| compound | space group | functional | remark | formation energy [eV atom⁻¹] |
|---|---|---|---|---|
| Mo5V3 | Cmmm | r2SCAN | - | -0.13 |
| Al4 As4 Ga1 Sb1 | I-4m2 | PBEsol | - | -0.32 |
| RhCu7 intermetallic | Fm-3m | r2SCAN | - | 0.00 |
| Pt2AgCu2 intermetallic | I4mm | SCAN+rVV10 | doubtful: it includes the strain energy of another functional's geometry | -0.02 |
| W2Mn3Co intermetallic | R-3m | LDA | doubtful: it includes the strain energy of another functional's geometry | -0.13 |
| Ti4MoCo3 intermetallic | P4/mmm | TM | doubtful: it includes the strain energy of another functional's geometry | -0.29 |
| LaPdIn4Ga2 intermetallic | P4/mmm | SevenNet-0 (machine-learned potential) | - | -0.45 |
| C3H3BrN2O3 | P21/m | rVV10 | - | -0.15 |
| zinc mercury selenide (Zn5HgSe6) | P1 | PBEsol+D3(BJ) | doubtful: it includes the strain energy of another functional's geometry | -0.37 |
| Lu2CN2O2 | P63/mmc | MACE-MPA-0 (machine-learned potential) | - | -2.40 |
| palladium indium fluoride (PdInF6) | P2/c | PBEsol | - | -1.82 |
| MgLi5 intermetallic | P-62m | OFR2 | - | -0.02 |